1. monoclinic Sc₄InN₅ [#12], +2% biaxial strain in the (001) plane: DFT (PBEsol) computed band gap 0.7 eV